Computed values

GGA-PBEsol run on ordered In0.4Al0.6As0.6P0.4 (space group R3m, no. 160) finished: theoretical minimum direct band gap = 1.288 eV
WC run on rocksalt strontium oxide (space group Fm-3m, no. 225), -1.2% isotropic strain within the (110) plane finished: theoretical minimum direct band gap = 3.203 eV; vs experiment: unstrained SrO (NaCl type, Fm-3m): smallest direct gap 5.79 eV (single crystal, 2 K, direct gap at X point)
M06 run on lithium tetraselenophosphate (space group Pmn21, no. 31), P = 6 GPa finished: theoretical minimum direct band gap = 3.876 eV
HSE run on LiLuC2O6 (space group R-3), +2.4% uniaxial strain along [0001] finished: theoretical minimum direct band gap = 7.087 eV
r²SCAN run on PtNi3O6 (space group R3) finished: theoretical minimum direct band gap = 0.684 eV
GW (G0W0@HSE06) run on BaAg2SnS4 (space group I222), -2.4% uniaxial strain along [010] finished: theoretical minimum direct band gap = 2.511 eV
HSE run on B2 Se4 Sr1 (space group Cccm, no. 66), constrained to the SrB2S4 lattice finished: theoretical minimum direct band gap = 2.296 eV
HSE run on Pt1 S3 Se3 Sn2 (space group Cm, no. 8), +2% biaxial strain in (001), no Poisson relaxation finished: theoretical minimum direct band gap = 1.808 eV
TASK run on Hf3 O8 Pb1 (space group Immm, no. 71) finished: theoretical minimum direct band gap = 2.391 eV
HSE run on Ca1 Ga2 Mg2 N4 (space group Cm, no. 8) finished: theoretical minimum direct band gap = 2.885 eV
HSEsol run on Sc3AlN4 (space group I4/mmm) finished: theoretical minimum direct band gap = 1.308 eV
r²SCAN run on Br1 Cl2 H1 Rb4 (space group P2/m, no. 10), under uniaxial strain of -0.5% in the [100] direction finished: theoretical minimum direct band gap = 4.168 eV
HSE run on Al5 As5 In1 P1 (space group Pmm2, no. 25), P = 4 GPa finished: theoretical minimum direct band gap = 1.998 eV
r2SCANh run on MgWS4 (space group P2/c) (remark: doubtful) finished: theoretical minimum direct band gap = 0.553 eV
GGA-PBEsol run on Cu2 La1 O4 Sc1 (space group P-3m1, no. 164), constrained to the YScCu2O4 lattice finished: theoretical minimum direct band gap = 2.167 eV
GGA-PBEsol run on ordered Ga0.5Al0.5N (space group I-42d, no. 122) finished: theoretical minimum direct band gap = 2.851 eV
HSE run on GaAlWO6 (space group P-31c) finished: theoretical minimum direct band gap = 4.129 eV
HSE run on F1 La1 S2 Sr1 (space group P4/nmm, no. 129) finished: theoretical minimum direct band gap = 1.152 eV
r²SCAN run on Rb2TlInO4 (space group P2/m) finished: theoretical minimum direct band gap = 1.887 eV
HSE run on K2 Se4 Ta1 Tl1 (space group I-42m, no. 121) finished: theoretical minimum direct band gap = 2.964 eV
GGA-PBEsol run on ordered InPSTe2.5Se0.5 (space group P1, no. 1), under uniaxial strain of +0.5% in the [010] direction finished: theoretical minimum direct band gap = 0.624 eV
r²SCAN run on ordered Zn0.5Cd0.5O (space group P4/mmm, no. 123) (remark: doubtful: the gap is so narrow that the bands may be crossed or inverted) finished: theoretical minimum direct band gap = 1.852 eV
SOGGA11-X run on CaSbO2Cl (space group P21/m) finished: theoretical minimum direct band gap = 6.605 eV
HSE run on SiS2 (space group P42/mnm) finished: theoretical minimum direct band gap = 0.868 eV
DSH run on ZrGeO4 (space group I41/a), -0.75% biaxial strain in the (001) plane finished: theoretical minimum direct band gap = 7.348 eV
RS-DDH run on Br1 Cs1 F2 (space group R-3m, no. 166), +1.5% isotropic strain within the (0001) plane finished: theoretical minimum direct band gap = 6.951 eV
HSE run on ordered Ga0.5Al0.5BN2 (space group Pm, no. 6), -1.5% isotropic strain within the (010) plane finished: theoretical minimum direct band gap = 5.726 eV, total energy per atom referenced to zero strain = 8.451 meV per atom, direction-averaged in-plane stress σ_ip (positive for tension) = -11.07 GPa
HSE run on Li2GaAlO4 (space group I-4) finished: theoretical minimum direct band gap = 6.027 eV
DD-r2SCANH+SOC run on CaWO4 (space group I41/a) finished: theoretical minimum direct band gap = 6.988 eV
GGA-PBEsol run on ordered In1.5Al0.5O3 (space group P-6m2, no. 187) finished: theoretical minimum direct band gap = 1.662 eV
HSEsol run on strontium orthogermanate (space group I4/mmm, no. 139), +1.5% isotropic strain within the (001) plane finished: theoretical minimum direct band gap = 4.738 eV
HSE12 run on Mg1 Na2 Se4 Zr1 (space group P2/m, no. 10), +0.5% isotropic strain within the (010) plane finished: theoretical minimum direct band gap = 1.750 eV